DFT results

According to hybrid DFT (HSE06), interstitial Cr in zinc-blende InSb (F-43m) (remark: a lower state may be missing; a further charge may be stable; this method missed its lab check) has a max. stable charge state q of 1 e and a lowest stable charge state q of 0.00 e. According to rev-vdW-DF2, the reaction Mo(NH2)Br3* → MoBr3* + NH2* on Mo/N-terminated β-Mo2N(001) (remark: a reactant or product has no intact minimum; further bonds break past the saddle) has a TS Mo···N distance (bond cleavage) of 2.69 Å, an imaginary frequency of the transition state (magnitude, rigid slab) of 149 cm^-1, a Bader charge on the adsorbate in the transition state (net) of -1.28 e and a zero-point energy correction to the forward activation energy of -0.04 eV. According to LAK on r²SCAN geometries, antimony-doped In2O3 (Ia-3) containing 9.5×10²⁰ cm⁻³ of substitutional Sb_In (3.12% of that sublattice) (periodically repeated neutral dopants, site with 6 O neighbors and point symmetry -3, r2SCAN lattice constants of the pristine host, no SOC) (remark: the same calculation in HSE06 missed its lab check; another form is close in energy, and other methods may prefer it) has an electron Drude effective mass of 0.465 m0 and an unscreened Drude plasma energy of 2.38 eV. According to rev-vdW-DF2//r²SCAN+rVV10, MoOCl4 adsorbed on a full inhibitor layer of aniline (bound by aniline → C6H6N* + ½ H2; 4.5 per nm²) on pristine (100) surface of TiN (supercell area of 1.78 nm²) (remark: not checked against measurements; its electronic state is in doubt; the adsorbed precursor is ionized, so this holds only at about one per cell) has a molecular adsorption energy, E(surface + molecule) − E(surface) − E(molecule) of -1.13 eV. At the r²SCAN + T-matrix and Boltzmann transport level, a H interstitial defect (H(i)) in beta-gallia (charge state +1, free-carrier scattering neglected, defect concentration 1 × 10²⁰ cm⁻³) (remark: this method missed its lab check on dopants that give free carriers; the defect's scattering is probably a little low) shows a mean defect-induced phonon scattering rate at 1.5 THz of 0.33 ns⁻¹, a mean defect-induced phonon scattering rate at 2 THz of 1.3 ns⁻¹, a mean defect-induced phonon scattering rate at 3 THz of 6.8 ns⁻¹, a mean defect-induced phonon scattering rate at 4 THz of 41 ns⁻¹ and a mean defect-induced phonon scattering rate at 6 THz of 45 ns⁻¹. According to RPBE on rescaled r²SCAN geometries, an unsupported nanowire of diameter 1.84 nm with its axis along [100], made of ruthenium monoaluminide (Pm-3m) (60-atom Al30Ru30 repeat unit, axial transport at 300 K) (remark: not checked against measurements; functionals differ widely on its moments; the k-mesh may miscount a channel) has a G_ball (ΔEF = -0.2 eV) of 37.5 G₀, a G_ball (ΔEF = -0.1 eV) of 36.4 G₀, a G_ball (ΔEF = +0.1 eV) of 33.0 G₀ and a G_ball (ΔEF = +0.2 eV) of 32.1 G₀. At the rev-vdW-DF2 level, the band of the symmetric Si-N stretch of N bonded to two C and Si (one mode per cell) at the reacting site after the step O-H* + SiMe2(NMe2)2 → O-SiMe(NMe2)2* + CH4 on low-cristobalite SiO2(101) (single-silanol coverage: 4.9 nm⁻²) (simulation cell of 1.6 nm²) (remark: the product may have lower forms) shows a mean internuclear distance r of the bonds taking part in the stretch of 1.752 Å. According to r²SCAN-D4//ωB97X-D3(BJ), gas-phase negative ion formation via e⁻ + TiCl3(OAc) → TiCl2(OAc) + Cl⁻ (remark: not checked against measurements) has a 0 K thermochemical threshold energy of 0.08 eV. At the r²SCAN with spin–orbit coupling level, C15 TaBe2 (relaxed using the r2SCAN functional) shows a ρ₀λ figure of merit in the constant-mean-free-path approximation of 16.4 ×10⁻¹⁶ Ω m². At the ωB97M-V/SMD//B3LYP-D4 level, the aqueous VO(OH)2-OVO(OH)2 + HF2⁻ reaction (V–O cleavage, V2O5 cluster model) (pathway with the entering group first bound to the metal, at 1 M etchant with 3 more explicit waters) (remark: this method missed its lab check; the metal has fewer neighbors than in many solids, so may react far more easily than its film; the metal may hold too few waters; ωB97M-V's barriers on metals are below measured ones; forms with a further bridge, which can be much lower, were left out) shows a Δ‡G at 25 °C (greatest increase from the reactants or any preceding local minimum) of 42.6 kJ mol⁻¹ and a decadic logarithm of the Eyring–Polanyi rate per bond in s⁻¹ at 25 °C with etchant at 1 mol dm⁻³ of 5.3. At the DFT (r2SCAN) level, an In atom (with a share of the trapped electrons; neighbours O at 2.05, 2.18, 2.19 and 2.30 Å; nearest metal In at 2.83 Å; 2.03 Å from the defect) at an O vacancy (charge 0; the missing O was bonded to 3 In; nearest metals In at 1.6 Å, In at 2.0 Å, In at 2.3 Å, In at 3.6 Å and In at 3.6 Å) in indium zinc oxide (amorphous, 2 In per 1 Zn) (remark: such values missed their lab check, which had only other elements; a learned potential made the glass; it may ionize in a larger cell) shows a C_Q(¹¹⁵In) of -168 MHz and a η (EFG) of 0.81. At the r²SCAN+rVV10 level, N* on clean Mo(110) (0.89/nm² coverage) shows a shortest N(adsorbate)-Mo(surface) bond length of 1.95 Å. At the r²SCAN+rVV10 level, rock salt Ga0.75Sc0.25N with Y on 4.17% of the cation sites (stress-free, one quasi-random Ga34Sc12Y2N48 cell) (remark: this method missed its lab check) shows a total energy difference with respect to the wurtzite phase of 442.3 meV per formula unit. At the RPBE level, Mo solute atom in the [001]-tilt Σ5 (210) symmetric grain boundary of bcc W (0.90 nm² per solute atom) (remark: only its sign in r2SCAN was checked against measurements) shows a Rice-Wang ΔW_sep per solute, no solute migration to a better surface site after cleavage (< 0 embrittling) of -0.28 eV. At the TASK level, an O vacancy with added NH near the interface of amorphous Al2O3 on amorphous InGa3Zn2O8 (0.7 Å into the amorphous Al2O3 from interface 1) (remark: one site in one model; shallow levels aren't counted; includes a wider rearrangement of the stack) shows a stable charge state at the VBM of amorphous InGa3Zn2O8 of 2 e and a q(EF = E_CBM), a-InGa3Zn2O8 of 0.00 e. According to DD-r²SCAN, a vacancy of C in 3C-SiC (F-43m) (in its lowest form at each charge) (remark: not checked against measurements) has a lowest principal value of the force dipole tensor at defect charge q = +1, Fermi level at the top of the valence band (positive when it dilates the crystal) of -5.5 eV, a P2 (principal elastic dipole components ordered P1 ≤ P2 ≤ P3, positive = expansive), q = +1, EF = E_VBM of -5.5 eV and a largest eigenvalue of the defect force-dipole tensor at charge +1, with the Fermi level at the valence band edge (positive when the defect expands the lattice) of 5.6 eV.